DFT results

Q: What does harmonic transition-state theory on optB88-vdW//rev-vdW-DF2 give for the formation of Rh(CO)3* and CO* from Rh(CO)4* on the (111) facet of Rh already carrying 4.0 CO* per nm² (1.01 nm² cell) (remark: the same calculation in rev-vdW-DF2 missed its lab check on clean surfaces' barriers; a ligand is bound by another atom than usual)?
A: The lg(k_fwd/s⁻¹) at 200 °C is 12.1, the lg(k_fwd/s⁻¹) at 300 °C is 12.3 and the lg(k_fwd/s⁻¹) at 400 °C is 12.5.

Task: estimate the harmonic transition-state theory on RPBE//rev-vdW-DF2 result for the reaction CH3NH2* → CH2NH2* + H* on Mo(321).
Answer: lg(k_fwd/s⁻¹) at 200 °C 4.5, lg(k_fwd/s⁻¹) at 300 °C 5.8, lg(k_fwd/s⁻¹) at 400 °C 6.7, log10 k_b (s⁻¹ per site, unit coverages) at 300 °C 0.1 and log10 of the reaction probability per gas-surface collision at 300 °C -4.1

Task: estimate the harmonic transition-state theory on optB88-vdW//rev-vdW-DF2 result for the reaction cyclo[C(CH3)CH2CH2CHCH]* → MeCpH* + H* on Ru(0001) (MeCpH: 1-methylcyclopentadiene) (remark: the same calculation in rev-vdW-DF2 missed its lab check on barriers).
Answer: lg(k_fwd/s⁻¹) at 200 °C 9.6, lg(k_fwd/s⁻¹) at 300 °C 10.3, lg(k_fwd/s⁻¹) at 400 °C 10.8 and log10 k_b (s⁻¹ per site, unit coverages) at 300 °C 5.9

Q: What does harmonic transition-state theory on rev-vdW-DF2 give for MoBr3_ads → MoBr2_ads + Br_ads on silicon-terminated tetragonal MoSi2(112) (remark: this method missed its lab check on barriers)?
A: The lg(k_fwd/s⁻¹) at 200 °C is 11.5, the lg(k_fwd/s⁻¹) at 300 °C is 11.6, the lg(k_fwd/s⁻¹) at 400 °C is 11.7 and the log10 k_b (s⁻¹ per site, unit coverages) at 300 °C is 8.2.

Task: estimate the harmonic transition-state theory on RPBE//rev-vdW-DF2 result for the surface reaction SiFN(CH3)2* → SiN(CH3)2* + F* on the Si-terminated IrSi(011) surface (axes b < a < c).
Answer: lg(k_fwd/s⁻¹) at 200 °C 6.7, lg(k_fwd/s⁻¹) at 300 °C 8.0, lg(k_fwd/s⁻¹) at 400 °C 8.9 and log10 k_b (s⁻¹ per site, unit coverages) at 300 °C 11.1

Q: What does harmonic transition-state theory on RPBE//rev-vdW-DF2 give for SiHCl2* → SiCl2* + H* on W(110) (remark: further bonds break past the saddle)?
A: The lg(k_fwd/s⁻¹) at 200 °C is 12.7, the lg(k_fwd/s⁻¹) at 300 °C is 12.8, the lg(k_fwd/s⁻¹) at 400 °C is 13.0 and the log10 k_b (s⁻¹ per site, unit coverages) at 300 °C is 12.7.

Q: What does harmonic transition-state theory on optB88-vdW//rev-vdW-DF2 give for cyclo[CH(SiCl)CHCHCHCH]* → Cp(ads) + SiCl* on the Co/Si-terminated (110) surface of CoSi2 (remark: the same calculation in rev-vdW-DF2 missed its lab check on barriers)?
A: The lg(k_fwd/s⁻¹) at 200 °C is 6.2, the lg(k_fwd/s⁻¹) at 300 °C is 7.6, the lg(k_fwd/s⁻¹) at 400 °C is 8.6 and the log10 k_b (s⁻¹ per site, unit coverages) at 300 °C is 5.0.

Q: What does harmonic transition-state theory on optB88-vdW//rev-vdW-DF2 give for conversion of the ring species cyclo[CH2CH2CH2CH2CH2CH]* to cyclo[CH2CH2CH2CH2CHCH]* with release of H* onto Ni(111) (remark: the same calculation in rev-vdW-DF2 missed its lab check on barriers)?
A: The lg(k_fwd/s⁻¹) at 200 °C is 8.3, the lg(k_fwd/s⁻¹) at 300 °C is 9.1, the lg(k_fwd/s⁻¹) at 400 °C is 9.7 and the log10 k_b (s⁻¹ per site, unit coverages) at 300 °C is 6.2.